Simulation summary

Q: What does r²SCAN+rVV10 give for C₂N₂O₆S₂ (space group C2/c) (external pressure of 3 GPa) (remark: doubtful)?
A: The m_h* (harmonic average over directions) is 5.908 m₀.

Q: What does hybrid DFT (HSE06) give for InNbO₄ (space group C2/c) (with the lattice vectors of BiNbO₄)?
A: The computed lowest direct bandgap is 3.874 eV and the median photon energy of the optical transitions is 8.026 eV.

Task: estimate the hybrid DFT (HSE06) result for MgPd₆Ga (space group P4/mmm).
Answer: minimum optical phonon frequency ω_min at the Γ point (imaginary modes negative) 86.01 cm-1

Task: estimate the DFT (PBEsol) result for cubic perovskite PbSnO₃ (space group Pm-3m).
Answer: median photon energy of the optical transitions 5.852 eV

Q: What does optB88-vdW give for LiAgIn₂Se₄ (space group Aem2) (remark: doubtful: it includes the strain energy of another functional's geometry)?
A: The relative energy vs. I-4 ordering is 34.68 meV per atom.

Q: What does PET-OMat-S (machine-learned potential) give for Pt₄NiCu₅ (space group P4/mmm) ((001) biaxial strain, ε = -1%)?
A: The E_strain is 1.046 meV per atom and the average in-plane stress (tensile positive) is -1.254 GPa.

Q: What does DFT (PBEsol) give for NaRhF₆ (space group R-3) ((0001) biaxial strain, ε = +1%) (remark: doubtful: the cell may not be fully relaxed)?
A: The volume is 15 Å3/atom.

Q: What does EAM (force field) give for Co₃Cu₈ (space group C2/m)?
A: The minimum optical phonon frequency ω_min at the Γ point (imaginary modes negative) is 82.01 cm-1.